Within OFR2, MgYAg2 [P4/mmm] is found to have a V/N of 20.5 Å³/atom.

C_N (site 3 of 7) in ScGa3Al3N7 [Cm] (1 in every 21 substituted) was studied in r2SCAN+D3(BJ), where its cell spin magnetic moment equals 1 Bohr magnetons and its largest atomic spin magnetic moment equals 0.449 Bohr magnetons.

In_Ge in ZrCuGe [I4/mmm] (1 in every 10 substituted) was studied in N12, where its average DOS within approximately ±0.4 eV of the Fermi level equals 0.391 states/eV per atom.

LaY2Ag6Al6 [Fmmm] was studied in GGA-PBEsol, where its V/N equals 20.0 Å³/atom.

Within r²SCAN, neutral V_In in In2TeS4 [I4/m] (supercell size: 28 atoms) is found to have an average outward breathing displacement of the defect's nearest neighbours of 0.178 Å and a maximum displacement of a host atom from its unrelaxed position of 0.325 Å.

Cu3NiAl6 [Amm2] was studied in GGA-PBEsol, where its average DOS within approximately ±0.4 eV of the Fermi level equals 0.382 states/eV per atom and its frequency of the highest optical mode at Γ in the computed cell equals 352.9 1/cm.

Within rev-vdW-DF2, Pd3Te4 [C2/m] (remark: doubtful: it includes the strain energy of another functional's geometry) is found to have a formation enthalpy of -0.33 eV atom⁻¹.

Within r2SCAN+rVV10, Ti2Co3NiSi4 [C222] is found to have a formation enthalpy of -0.58 eV atom⁻¹.

Mg4SbAsN [Cmcm] was studied in vdW-DF3-opt2 (remark: doubtful: it includes the strain energy of another functional's geometry), where its formation enthalpy equals -0.59 eV atom⁻¹.

The (110) surface of YScPt2 [Fm-3m] (7.1 Å film) was studied in HSE06, where its WF equals 3.49 eV.

VAgGa [P4/nmm] was studied in HSEsol, where its average DOS within approximately ±0.4 eV of the Fermi level equals 0.298 states/eV per atom.

Within r²SCAN, Cs2MgBr4 [I4/mmm] is found to have an average electron effective mass of 0.38 m0.